formula & symmetry & theory & result \\
\hline
ScTiO$_3$ & R-3 & r²SCAN+U & 3d-projected electron count per Sc site in the occupied bands 1.2; barycentre of the filled part of the Sc 3d band referenced to the valence band edge E$_v$ -5.33 eV; 3d-projected electron count per Ti site in the occupied bands 2.1; barycentre of the filled part of the Ti 3d band referenced to the valence band edge E$_v$ -3.50 eV; 2p-projected electron count per O site in the occupied bands 5.0; barycentre of the filled part of the O 2p band referenced to the valence band edge E$_v$ -4.90 eV \\
CaMg$_3$Pd & Pnma & DFT-r2SCAN & width of the photon-energy range with hyperbolic dispersion 0.00 eV; average interband contribution to Im(ε) in the 800–2500 nm range 44 \\
Li$_4$AgGe & Cmcm & DFT-r2SCAN & density of states at the Fermi energy 0.30 per eV per atom \\
Ba$_3$Bi$_2$Te$_2$S$_4$ & R-3m & r²SCAN shifted to the HSE06 gap with spin–orbit coupling & refractive index for 589 nm light polarised normal to the c axis 3.57; n$_c$(589 nm) 3.56 \\